First-principles data

Formula, Space group, Case, measured, Functional, Calculated smallest direct gap [eV]
zinc-blende aluminum phosphide, F-43m, +1.6% strain applied along the [110] axis, "unstrained AlP (cubic, F-43m): smallest direct gap 3.6 eV (4.2 K, at Γ point)", GW (G0W0 from PBE), 4.000
cubic double perovskite Ba2AgO6I, -, under 6 GPa, -, DFT-HSE06, 0.974
orthorhombic bismuth sulfide, -, -, Bi2S3 (Pnma): smallest direct gap 1.7 eV (electrodeposited film), SCAN, 1.535
rubidium fluoride (RbF), Fm-3m, +1% strain applied along the [110] axis, "unstrained RbF (cubic NaCl, Fm-3m): band gap 10.0 eV", GW (G0W0 from PBE), 9.508